compound & space group & system & functional & remark & electron band mass [m₀] & lab value \\
\hline
rhombohedral MoS2 & - & sheared by +1.5% between the [1-100] and [0001] axes & rev-vdW-DF2 & doubtful & 0.65 & MoS2 (P63/mmc): electron mass = 0.85 m_e (approximate, electron-doped surface layer, density of order 1e13 cm-2, ARPES) \\
tin oxide (SnO) & Pmn21, orthorhombic & sheared by +4.5% between the [100] and [001] axes & r²SCAN+rVV10 & - & 0.35 & - \\
ordered CdS0.5Se0.5 & P3m1, trigonal & - & PBEsol & - & 0.08 & - \\
Ba2AuO2I & R-3m, rhombohedral & - & LDA & - & 0.59 & - \\